formula	space group	case	theory	remark	energy of substitution [eV]
TaV2Ge6	C222	Hf substituting for V, 1 in 8	vdW-DF3-opt2	doubtful: it includes the strain energy of another functional's geometry	-0.81
tetragonal Ir3 Ru1 Si4 Y2	P-4m2	Ge_Si center (site 2 of 3), site fraction 1/16	r2SCAN+SOC	doubtful: it includes the strain energy of another functional's geometry	0.70